Computed values

| crystal | space group | system | theory | density of states N(E) averaged over approximately EF ± 0.4 eV [states/eV per atom] |
|---|---|---|---|---|
| ordered Sn0.875Ge0.125 | P-43m | - | GGA-PBE | 0.113 |
| ZrTaS4 | P2/m | - | r²SCAN+D3(BJ) | 0.364 |
| MoWC | P3m1 | neutral Mo vacancy defect, 27 atoms per supercell | GGA-PBEsol | 0.460 |
| Al6ThLu | P-6m2 | neutral Al vacancy defect (12-fold site), 24 atoms per supercell | r²SCAN | 0.344 |